First-principles data

| compound | space group | system | theory | remark | result |
|---|---|---|---|---|---|
| ZnInGaO4 | R3m | Sb on Zn's site, ordered model, charge +3, no free-carrier scattering, 1e20 defects/cm³, 300 K, relaxation-time approximation | PBEsol (partly with r²SCAN force constants) + T-matrix and Boltzmann transport | the same calculation in r2SCAN missed its lab check on dopants that give free carriers; the defect's scattering is probably a little low; the real, disordered material conducts heat much less well | frequency below which phonons carry 50% of the heat 1.3 THz; mean free path below which phonons carry 50% of the heat 260 nm |
| tetragonal Al3Os2 | I4/mmm | 0.2 at.% excess Os | RPBE + transition-state theory with r²SCAN vibrations | the same calculation in r2SCAN missed its lab check on diffusion in compounds; uses lower magnetic states in which it wasn't relaxed; a lower path may exist | activation energy for net-transport (non-tracer) diffusion of Os in the basal plane at 300 °C 2.44 eV; log10[D_Os (cm² s⁻¹)] for net mass transport, not tracer diffusion, at 100 °C, ⊥ c -37.0; log10[D_Os (cm² s⁻¹)] for net mass transport, not tracer diffusion, at 300 °C, ⊥ c -25.5; log10[D_Os (cm² s⁻¹)] for net mass transport, not tracer diffusion, at 400 °C, ⊥ c -22.3 |
| bare α-Al2O3 (0001) substrate | - | F atom (bonded to Si; one of 2 alike) of intact adsorbed SiF4, coverage 0.73 per nm² | HSE06 ΔSCF on r²SCAN+rVV10 geometries | its lab check passed, but had no case like this; partly dissociated, with a bond stretched by over 18%; a bond of the surface opens | F 1s BE (vs. E_vac of the adsorbate-free surface, one-point calibration to experiment) 692.18 eV |
| pristine Ru(0001) | - | reaction Hf(OtBu)4 → Hf(OtBu)3* + OtBu* (Hf(OtBu)4 = tetrakis(tert-butoxo)hafnium) at a full inhibitor layer of butanethiol (bound by BuSH → C4H9S* + ½ H2; 5.7 per nm²), less one molecule per cell,, 1.57 nm² cell, gas at 10 Pa | transition-state theory on optB88-vdW//r²SCAN+rVV10 | not checked against measurements; from a constrained structure, not a true saddle; the final products' energy is unknown; the inhibitors move aside, over an unknown barrier; with estimated vibrations | lg(r_net / s⁻¹) per site, competing pathways excluded, T = 150 °C -69.6; lg(r_net / s⁻¹) per site, competing pathways excluded, T = 250 °C -57.3; lg(r_net / s⁻¹) per site, competing pathways excluded, T = 350 °C -48.9 |
| unsupported 12-cation-layer (001) slab cleaved from ferroelectric o-Hf0.5Zr0.5O2 (Pca21) | - | polar axis c, Hf and Zr in alternate planes, with 1 × (OH⁻ added on the positive face and H⁺ added on the negative face) per 26 Å² cell | r²SCAN+rVV10 | not checked against measurements | cation interlayer distance d_1,2, counted from the positive polar face 2.430 Å; cation interlayer distance d_2,3, counted from the positive polar face 2.515 Å; cation interlayer distance d_3,4, counted from the positive polar face 2.519 Å; cation interlayer distance d_4,5, counted from the positive polar face 2.525 Å; cation interlayer distance d_5,6, counted from the positive polar face 2.526 Å; cation interlayer distance d_6,7, counted from the positive polar face 2.527 Å |
| pristine Mo(110) | - | trimethoxy(propyl)silane adsorbed, 1.12 nm² cell, gas at 10 Pa | transition-state theory on optB88-vdW//r²SCAN+rVV10 | not checked against measurements; the adsorbed molecule has a nearly broken bond | base-10 logarithm of the equilibrium fractional coverage of the intact adsorbate at 250 °C, without reactions -0.7 |
| gas-phase dissociative electron attachment e⁻ + Ni(MeCp)2 → Ni(MeCp) + MeCp⁻ | - | - | PBE0-D3(BJ)//ωB97X-D3(BJ) | not checked against measurements | 0 K thermochemical threshold energy 1.95 eV |
| XeF2 on free-standing single-layer h-BN | - | coverage 0.74 per nm², intact | ωB97M-V//r²SCAN+rVV10 | not checked against measurements; at best metastable, as a reacted form is lower in r2SCAN+rVV10 | adsorption energy, negative when adsorption is favourable -0.29 eV |
| amorphous oxide with a metal composition of In:Ga:Zn = 2:2:1 | - | O atom (bonded to 1 In, 1 Ga and 3 Zn; to 1 Ga and 2 Zn without the defect; 2.56 Å from the defect) at interstitial H (charge -1; as H on metal; nearest metals Zn at 1.7 Å, Ga at 1.7 Å, Ga at 3.1 Å, Ga at 3.4 Å and Zn at 3.5 Å) | r²SCAN | not checked against measurements; a learned potential made the glass; usually not the lowest form at this charge; without the cell's charged background, about 0.2 eV higher per unit of positive charge; with the core hole its sign may differ | initial-state contribution to the O 1s binding energy shift from the average over O atoms in the defect-free film 0.08 eV; initial-state ΔBE(O 1s) vs. the same atom without the defect 0.15 eV |
| electron-induced dipolar dissociation of gaseous PHF into F⁻ and PH⁺ | - | - | ωB97M-V//ωB97X-D3(BJ) | not checked against measurements | 0 K thermochemical threshold energy 11.40 eV |
| gas-phase reaction InMe3(NH3) → InMe3 + NH3 | - | - | a collision-limit estimate on ωB97M-V//PBE0-D3(BJ) | not checked against measurements | log10 k_∞ (s⁻¹), upper bound, 200 °C 10.1; log10 k_∞ (s⁻¹), upper bound, 300 °C 11.3; log10 k_∞ (s⁻¹), upper bound, 400 °C 12.1 |
| C | Fd-3m | Na migration by the interstitial mechanism, path: the lowest for long-range travel, charge +1 | r²SCAN | this method missed its lab check | diffusion barrier at -1.5% volume change under isotropic (hydrostatic) strain 2.073 eV; diffusion barrier at +1.5% volume change under isotropic (hydrostatic) strain 1.986 eV; minimum hopping barrier among orientations at ε_biaxial = -2% in the (001) plane 2.125 eV; minimum hopping barrier among orientations at ε_biaxial = +2% in the (001) plane 1.921 eV; lowest migration barrier over all orientations with uniaxial stress along [110] giving -1% strain 1.894 eV; lowest migration barrier over all orientations with uniaxial stress along [110] giving +1% strain 1.848 eV |
| amorphous HfO2 surface at a coverage of 6.7 F atoms per nm² | - | surface F atom (bonded to Hf; level with the surface's top heavy atom) | r²SCAN on r²SCAN+rVV10 geometries | one small patch, and a learned potential made the glass; the surface is metastable, as it has a lower form | ground-state Bader charge of F -0.67 e; Bader charge on core-ionised F, counting the hole's positive charge 0.06 e |
| low-density a-SiO2 | - | reaction Si-O + HF → Si-F + H-O of one molecule with one Si-O bond, at one 1.62 Å bond picked as typical, with the attacked Si bonded to 4 O, and the leaving O to 2 Si at an angle of 129° to the bond, with the molecule beside it, before it reacts | r²SCAN+rVV10 | the glass is a bond-switching model | distance of the departing oxygen atom from the attacked silicon atom 1.62 Å; Si–F distance (attacked atom to the molecule's F) 3.91 Å; d(F_molecule–H_transferred) 0.94 Å; O(leaving)–H(transferred) distance 3.46 Å |
| reaction Rh(EtCp)(CO)2(g) + 7 O2(g) → Rh(s) + 7 CO2(g) + 2 CO(g) + 9/2 H2(g) | - | - | RPBE//rev-vdW-DF2 | this method missed its lab check, putting depositions too far uphill | electronic energy change of the reaction, ΔE -25.56 eV; Gibbs reaction energy at 200 °C, all gases at 1 bar each -29.37 eV; Gibbs reaction energy at 300 °C, all gases at 1 bar each -30.01 eV; Gibbs reaction energy at 400 °C, all gases at 1 bar each -30.66 eV |
| amorphous oxide with a metal composition of In:Ga:Zn = 2:1:2 | - | O atom (bonded to 2 Ga and 2 Zn; 3.02 Å from the defect) at an O vacancy (charge 0; the missing O was bonded to 3 In and 1 Ga; nearest metals Ga at 1.6 Å, In at 1.9 Å, In at 2.4 Å, In at 2.4 Å and Ga at 3.5 Å) | r²SCAN | not checked against measurements; a learned potential made the glass; with the core hole its sign may differ | initial-state contribution to the O 1s binding energy shift from the average over O atoms in the defect-free film 0.36 eV; initial-state ΔBE(O 1s) vs. the same atom without the defect -0.08 eV |